Computed values

At the LDA level, TaNbNi3 (No. 99) (1:1 superlattice) shows a computed band gap of 0.0 eV.
At the HSE level, ordered CaGe0.5Si0.5N2 (No. 82) shows a computed band gap of 5.1 eV.
According to LDA, Fe2CoGa (F-43m) has a computed band gap of 0.0 eV.
According to HSE, Ag8InSbBi2 (No. 115) (1:1 superlattice) has a computed band gap of 0.0 eV.